First-principles data

formula, symmetry, case, theory, result
NbTa4Hf2C7, I4mm, "B substituting for C (B(C)) (site 7 of 7), B doping level: 7.14%", r²SCAN, density of states N(E) averaged over approximately E_F ± 0.4 eV 0.270 states/eV per atom
SnTe2, P-3m1, "neutral Sn-on-Te antisite, 27-atom cell", MS2, density of states N(E) averaged over approximately E_F ± 0.4 eV 0.556 states/eV per atom
Po, R-3m, "neutral Po vacancy, 32-atom cell", r²SCAN, density of states N(E) averaged over approximately E_F ± 0.4 eV 0.558 states/eV per atom
Pd5Pt5Fe2, C2/m, "Cu substituting for Pd (Cu(Pd)) (next to 2 Fe, 4 Pd and 6 Pt), 1/15 substitution", HSE12s, density of states N(E) averaged over approximately E_F ± 0.4 eV 0.385 states/eV per atom; spin polarization around the Fermi energy -38.22 %; net spin magnetisation per cell 34.02 μ_B; largest on-site spin moment 3.971 μ_B
ordered Zr2Ge0.5Si0.5, P4/mcc, -, r2SCAN+SOC, density of states N(E) averaged over approximately E_F ± 0.4 eV 0.518 states/eV per atom
Sc7Te, Cmcm, "Br substituting for Te (Br(Te)), 1/4 substitution", r2SCAN+rVV10, density of states N(E) averaged over approximately E_F ± 0.4 eV 1.173 states/eV per atom
NiZrSi, Imm2, "Nb substituting for Zr (Nb(Zr)) (site 1 of 2), 1/8 substitution", r2SCAN+rVV10, density of states N(E) averaged over approximately E_F ± 0.4 eV 0.534 states/eV per atom
NbWAl6, C2/m, "neutral Al vacancy (next to 8 Al, 2 Nb and 2 W), 24-atom cell", rSCAN, density of states N(E) averaged over approximately E_F ± 0.4 eV 0.167 states/eV per atom